compound & space group & system & functional & remark & result \\
\hline
diamond cubic Si & Fd$\bar{3}$m & substitutional Pt impurity complexed with Na at an interstitial site, charge 0, spin 1/2, about C1 symmetry, nucleus: Na with 9 Si at 2.51 to 2.83 Å and 1 Pt at 2.67 Å, part of the defect, 2.67 Å from the atom with the most spin & PBEsol on HSE06 geometries & the ground state is unsure & quadrupole coupling eQVzz/h of ²³Na -1.12 MHz; net spin on the atom (in its Voronoi cell) 0.008 electrons \\
wurtzite AlN & - & Na at the Al position, charge +1, spin 3/2, about C3v symmetry, nucleus: Na with 4 N at 2.19 to 2.22 Å, part of the defect, 2.19 Å from the atom with the most spin & HSE06 & - & quadrupole coupling eQVzz/h of ²³Na -2.17 MHz; field-gradient asymmetry η 0.00; net spin on the atom (in its Voronoi cell) 0.077 electrons; net s spin on the atom (in its PAW sphere) -0.008 electrons; net p spin on the atom (in its PAW sphere) 0.034 electrons \\